First-principles data

Crystal & System & Method & Remark & Result \\
\hline
model of the nitrided Si(001)–SiO$_{2}$ interface & N atom (bonded to 3 Si at 1.73 to 1.83 Å; 3.2 Å from the defect's centre; 0.3 Å into the amorphous SiO2 from the interface) at a Si dangling bond (backed by three Si) with N in place of the Si (charge 0; 1.8 Å into the Si from the interface) in a stack & r2SCAN ΔSCF on HSE06 geometries & atoms' shifts narrowly missed their lab check; one small model of the interface & N 1s BE (vs. Si VBM, calibrated to one measured peak) 397.76 eV \\
hexagonal lanthana & complex of substitutional germanium on the lanthanum site and a hydrogen interstitial defect ($\mathrm{Ge_{La}}$–$\mathrm{H_{i}}$), charge +1, spin 1/2, about Cs symmetry, nucleus: Ge with 4 O at 1.86 to 1.93 Å, part of the defect and with the most spin & hybrid DFT (HSE06) & this charge is never the stable one & nuclear quadrupole coupling constant C$_{Q}$ of ⁷³Ge 28.1 MHz; electric field gradient asymmetry parameter 0.53; net spin within the atom's Voronoi cell 0.344 electrons; PAW-sphere s spin population of the atom 0.161 electrons; p-orbital spin population in the atom's PAW sphere 0.081 electrons; d-orbital spin population in the atom's PAW sphere 0.011 electrons \\